Computed values

| Compound | Symmetry | Case | Theory | Lowest Ag–K antisite pair formation energy [eV] |
|---|---|---|---|---|
| KNaAg₂GeS₄ | F222, #22 | elements: Ag and K | r²SCAN+rVV10 | 0.70 |